Formula, Symmetry, System, Theory, Remark, Result
Sc8Sn2Se3S3, C2/m, -, r2SCAN+SOC, -, D(E) averaged from about 0.4 eV below to about 0.4 eV above EF 0.446 states/eV per atom
Be3HgZn2Te6, P3m1, "point defect V(Be)[0] (site 2 of 3), supercell of 36 atoms", HLE16, "doubtful: the moment doesn't fit the electron count, so bands are partly filled on this k-mesh", net spin magnetic moment per cell 1.559 μ_B; highest spin magnetic moment among all atomic sites 0.220 μ_B
SrCo2Ga5, Immm, -, DFT-PBEsol, without LO-TO splitting, highest phonon wavenumber at q = 0 (without LO–TO splitting) 335 cm⁻¹
PbCl2-type europous chloride (010) surface, -, 4.4 Å slab, MACE-MPA-0 (machine-learned potential), -, surface energy σ 0.04 J m⁻²
Al2Co2Ni2CuAg, Cmmm, -, DFT-PBEsol, -, volume 11.9 Å3/atom
Na2NiPbO4, P2/m, "point defect V(Na)[0] (site 1 of 2), supercell of 32 atoms", hybrid DFT (HSE06), -, calculated largest energy gap near the Fermi level 0.992 eV; calculated HOMO-LUMO gap 0.000 eV; net spin magnetic moment per cell 7 μ_B; highest spin magnetic moment among all atomic sites 1.740 μ_B
LaCoAl (001) surface, P2_1/c, 10.1 Å slab, r2SCAN+rVV10, -, D(E) averaged from about 0.2 eV below to about 0.2 eV above EF 0.651 states/eV per atom
Sc2Hf3N4, P-3m1, "(10-11) surface, 10.8 Å film", DFT (r2SCAN), -, calculated E_gap 0.00 eV
SrTa4O11, P6322, "Nb substituting for Ta (site 2 of 2), 1 in 8", r2SCAN+D3(BJ)-ATM, -, calculated largest energy gap near the Fermi level 3.860 eV; calculated HOMO-LUMO gap 3.860 eV
MnFe2 (001) surface, Fmmm, 11.9 Å slab, WC, doubtful: it includes the strain energy of another functional's geometry, surface energy σ 2.92 J m⁻²
Ba2Ca4AlPb, P-1, -, DFT (r2SCAN), -, formation enthalpy -0.32 eV per atom
Bi2In2Sb2Te9, -, "point defect Mg(Bi) in a sheet, 1-in-4 replacement", vdW-DF-cx, doubtful: it includes the strain energy of another functional's geometry, substitution energy E_sub -0.72 eV